Calculated properties

compound	space group	case	theory	remark	average electron effective mass [m_e]	experiment
gamma-TeO₂	P2₁2₁2₁, no. 19	uniaxial strain ε = +1.6% along [100]	DFT (PBE)	-	0.73	-
In2GaP3	Imm2	+1.5% uniaxial strain along [100], other dimensions held	DFT-LDA	-	0.06	-
PbZn₄Se₅	Imm2, no. 44	-	vdW-DF2	doubtful	0.69	-
SnSi4C5	P3m1	+4.5% uniaxial strain along [11-20], other dimensions held	DFT (PBEsol)	-	0.44	-
Li2Sr2CTe	Pmn21	-1.6% uniaxial strain along [100]	DFT (PBEsol)	-	0.18	-
CdSn₃O₄	P4mm, no. 99	-	LAK	-	0.91	-
ordered WSe₀.₂₅S₁.₇₅	Cm, no. 8	ε_biax = -3.6% in the (100) plane	DFT (PBE)	doubtful	0.40	-
K₂LiVS₄	Fddd, no. 70	+2% biaxial strain in (001), no Poisson relaxation	DFT-LDA	-	1.44	-
ordered Hf₀.₇₅Ti₀.₂₅O₂	P-42m, no. 111	constrained to the Hf₃ZrO₈ lattice	DFT-LDA	-	2.15	-
InF	-	isolated sheet	r2SCAN meta-GGA	-	0.46	-
KScZr2O6	Pmm2	-	DFT (PBE)	-	2.80	-
HfGeSiO6	P2	-	DFT (PBEsol)	-	0.64	-
Ba₃ZrTi₂O₉	Cmm2, no. 35	-	r2SCAN meta-GGA	-	0.70	-
Mg3ZnCd2S3Se3	Cm	-	GLLB-SC	-	0.21	-
Ag₂BiO₃	Pc, no. 7	-	DFT (PBEsol)	doubtful: it relaxed to a cell whose proportions differ from the given one's by over 8%	1.62	-
CsAsCl₄	Cmmm, no. 65	-	r2SCAN meta-GGA	doubtful	0.77	-
TaNbO₅	Pm, no. 6	ε_biax = +2% in the (001) plane	DFT (PBEsol)	doubtful	0.43	-
ordered CeCd₀.₅Hg₀.₅O₃	R32, no. 155	-	DFT (PBEsol)	-	2.33	-
delta-MgB₂H₈	-	ε_biax = +1% in the (100) plane	DFT (PBEsol)	-	0.62	-
Ba2TiPbO6	Amm2	-4.5% uniaxial strain along [100]	DFT (PBEsol)	doubtful	0.64	-
Ba₃HfTi₂O₉	P4/mmm, no. 123	at a pressure of 15 GPa	GLLB-SC	-	0.79	-
HfPtS₂Se₂	P3m1, no. 156	uniaxial strain ε = -1% along [1-100]	GLLB-SC	doubtful: the result may have an error that comes from the set-up or the analysis	0.58	-
SnSi₁₁	R3, no. 146	-	optB88-vdW	-	0.28	-
ordered Sc₀.₇₅Al₀.₂₅N	R-3m, no. 166	-	r2SCAN meta-GGA	-	0.31	-
B-Nb2O5	C2/c	+1.6% uniaxial strain along [010]	r2SCAN meta-GGA	doubtful: differences from other cells or methods may come from unequal k-meshes, smearings or other settings	1.26	unstrained Nb2O5 (phase not stated): electron mass = 3 m_e (density-of-states)
Na2GeO3	Cmc21	-	r2SCAN meta-GGA	-	0.43	-
Na₃VO₄	I-42m, no. 121	constrained to the Ag₃VO₄ lattice	DFT (PBEsol)	-	2.31	-
Mg₂CdZn₃O₆	P3m1, no. 156	ε_biax = +2% in the (11-20) plane	PBEsol+D3	-	0.23	-
Sr₂HfPbO₆	Amm2, no. 38	-	r2SCAN meta-GGA	-	0.25	-
Hf₂ZrS₅Se	P3m1, no. 156	-	PBE+D3(BJ)	-	0.62	-
MoWS2Se2	P-6m2	+1.5% biaxial strain in the (0001) plane, other dimensions held	PBE+D3(BJ)	-	0.42	-
ordered In₀.₅Ga₀.₅N	Cm, no. 8	-1.5% strain along the [010] axis, no transverse cell relaxation	DFT (PBEsol)	doubtful: the gap is so narrow that the bands may be inverted	0.06	-